Calculated properties

Calculations on the reaction Ru(cymene)(chd)* → Ru(cyclo[C(CH(CH3)2)CHCHC(CH2)CHCH])(chd)* + H* on Ru(0001) precovered with 5.7 NH per nm² (1.59 nm² cell, chd: 1,3-cyclohexadiene, cymene: p-cymene) with rev-vdW-DF2 (remark: this method missed its lab check on clean surfaces' barriers) yield an activation energy (E_a) relative to the adsorbed reactant state of 0.63 eV.